Simulation summary

With DFT (PBEsol), we obtain for Zr2AlRu3 in P-3m1 a density of 9.051 g/cm³, a mean distance to the nearest neighbour of 2.662 Å, a lattice constant a of 4.487 Å, a lattice constant c of 5.395 Å, a mean distance from Zr to its 8 nearest neighbours of 2.729 Å and a mean distance from Al to its 8 nearest neighbours of 2.738 Å.
With optB88-vdW, we obtain for a (001) slab of AuSn₄ (about 10 Å thick, with Sb for the outermost Sn) (remark: doubtful) a density of states within about 0.2 eV of the Fermi level of 0.339 states/eV per atom.
With WC, we obtain for InGaAlP₃ (010) in Cm, monoclinic (8.0 Å film) an ionization potential of 5.3 eV.
With HSE06@PBE, we obtain for the (10-10) surface of wurtzite AlN in P63mc (8.1 Å film) a calculated smallest direct gap of 3.828 eV. When bulk AlN (wurtzite, P63mc) is measured, the band gap is 6.28 eV (300 K).
With HSE06@PBE, we obtain for pyrite-type ZnS₂ (001) (6.0 Å film) an ionization potential of 5.9 eV.
Calculations on HgAlInTe4 in C2 with hybrid DFT (HSE06) (remark: doubtful: it includes the strain energy of another functional's geometry) yield an energy of mixing from HgAl2Te4 and HgIn2Te4 in the I-4 structure of 0.777 meV/atom.
With DFT (LDA), we obtain for the (100) surface of SnGe5 in C2/m (12.5 Å film, hydrogen-capped) (remark: doubtful: it includes the strain energy of another functional's geometry) a surface energy relative to the bulk and H2 molecules of 0.328 J/m².
With GW (G₀W₀@PBE), we obtain for GaBNP in P3m1, trigonal a calculated band gap of 1.4 eV.
With DFT (PBE), we obtain for Fe2CoNi in Pmmm a formation energy of 0.0 eV per atom.
Calculations on a neutral Si vacancy (next to 4 Si and 8 Ti) in NbTi3Si4 in Pmmm (32-atom cell) with DFT (r2SCAN) yield a mean outward shift of the defect site's first shell of neighbours of -0.024 Å and a largest shift of a host atom of 0.311 Å.
With PBE+D3(BJ), we obtain for HfSbCl in P3m1 a volume of 23 Å³ per atom.
Calculations on a neutral Al-on-Nb antisite in Ta2Nb2CuAgAl10 in I4/mmm (32-atom cell, from the pure elements) with DFT (PBE) yield a formation energy of 1.1 eV.
Calculations on InAl₄Sb₅ (112̄0) in R3m, rhombohedral (8.9 Å film) with DFT (PBE) yield an electron affinity of 4.0 eV.
With SevenNet-l3i5 (machine-learned potential), we obtain for rock-salt RbBr (110) in Fm3̄m, cubic (14.5 Å film) a surface energy of 0.2 J/m².
Calculations on Zn₂GeSiN₄ in Pc, monoclinic with WC yield a formation energy of -0.7 eV per atom.
Calculations on MgCuAs (001) in P4/nmm, tetragonal (6.3 Å film) with RPBE (remark: doubtful: it includes the strain energy of another functional's geometry) yield a surface energy of 0.5 J/m².
Calculations on TaNbGa₆ (010) in C2/m, monoclinic (9.6 Å film) with DFT (PBE) yield a density of states within about 0.2 eV of the Fermi level of 0.466 states/eV per atom.
With DFT (PBE), we obtain for TiO₂ (001) in Pnma, orthorhombic (13.5 Å film) (remark: doubtful: it includes the strain energy of another functional's geometry) a surface energy of 0.6 J/m². In experiments on TiO2 (rutile, P42/mnm), the mean surface energy is 2.2 J/m² (calorimetry).
With rVV10, we obtain for a B substitutional on C in Si₂CGe in P3m1, trigonal (1 in 9) (remark: doubtful: it includes the strain energy of another functional's geometry) a substitution energy of -1.6 eV.
With DFT (r2SCAN), we obtain for SrGa2H2 in P-3m1 a density of states within about 0.4 eV of the Fermi level of 0.041 states/eV per atom.
With PW91, we obtain for CoFe₃ in P4/mmm, tetragonal a density of states within about 0.2 eV of the Fermi level of 0.521 states/eV per atom, a mean Fermi velocity of 3.890 10⁵ m/s, a spin polarisation near the Fermi level of -14.53 % and a largest spin moment on one atom of 2.590 μB.
Calculations on the (11-20) surface of Cd5STe4 in R3m (9.0 Å film) with DFT (PBEsol) yield a mean distance to the nearest neighbour of 2.687 Å, a distance between the film's outermost nuclei of 7.499 Å and a shortest distance between two atoms of 2.470 Å.
Calculations on HfZrTaN₃ in I4mm, tetragonal with DFT (r2SCAN) yield a density of states within about 0.4 eV of the Fermi level of 0.312 states/eV per atom.
Calculations on a 2D sheet of CuAlSe₂ in Amm2, orthorhombic (3 layers) with DFT (PBE) yield a density of states within about 0.2 eV of the Fermi level of 0.198 states/eV per atom.
Calculations on InAlSTe in C2, monoclinic with DFT (PBE) yield a highest zone-centre vibration of the computed cell of 401.9 cm⁻¹.
Calculations on NiClBr in R3m, rhombohedral with DFT (LDA) yield a formation energy of -0.7 eV per atom.
With PBE+D3(BJ), we obtain for MgSnZn₄O₆ in Cm, monoclinic (remark: doubtful: it includes the strain energy of another functional's geometry) a formation energy of -1.5 eV per atom.
Calculations on Hg₅STe₄ in Imm2, orthorhombic with PBE+D3 (remark: doubtful: it includes the strain energy of another functional's geometry) yield a formation energy of -0.1 eV per atom.
Calculations on alpha-Mg (0001) (5.2 Å film) with DFT (PBE) (remark: doubtful) yield a density of states within about 0.2 eV of the Fermi level of 0.576 states/eV per atom.
With DFT (PBE), we obtain for PbRuO₄ (100) in P4̄2₁m, tetragonal (7.1 Å film) a density of states within about 0.2 eV of the Fermi level of 0.477 states/eV per atom.
Calculations on MgZnSe₂ in R3m, rhombohedral with DFT (PBE) yield a formation energy of -1.0 eV per atom.
With DFT (PBE), we obtain for a neutral C vacancy in Hf3CN2 in P-3m1 (24-atom cell) a density of states within about 0.4 eV of the Fermi level of 0.276 states/eV per atom.